Calculated properties

Task: estimate the HSEsol result for dihafnium silicide (Hf2Si) [No. 140] (biaxially strained by -1.2% in the (001) plane) (remark: without LO-TO splitting).
Answer: highest zone-center phonon 367 cm-1

Task: estimate the DFT (PBEsol) result for B4 Ca1 V1 [No. 191] (remark: without LO-TO splitting).
Answer: highest zone-center phonon 838 cm-1

Q: What does r2SCAN meta-GGA give for Pt1 Ta5 [No. 65] (remark: without LO-TO splitting)?
A: The highest zone-center phonon is 188 cm-1.

Task: estimate the DFT (PBEsol) result for Ge2 Rh1 Zn3 Zr3 [No. 189] (remark: without LO-TO splitting).
Answer: highest zone-center phonon 256 cm-1

Task: estimate the vdW-DF3-opt1 result for NbPtGa [F-43m] (remark: without LO-TO splitting).
Answer: highest zone-center phonon 212 cm-1

Q: What does PET-MAD-S 1.6 (machine-learned potential) give for F6 In1 Nb1 [No. 225] (remark: without LO-TO splitting)?
A: The highest zone-center phonon is 666 cm-1.

Q: What does DFT (PBEsol) give for SrThBr6 [R-3] (+2% biaxial strain in the (0001) plane, other dimensions held) (remark: without LO-TO splitting)?
A: The highest zone-center phonon is 185 cm-1.

Task: estimate the r2SCAN meta-GGA result for Mg1 Rh1 Zn1 [No. 38] (remark: without LO-TO splitting).
Answer: highest zone-center phonon 332 cm-1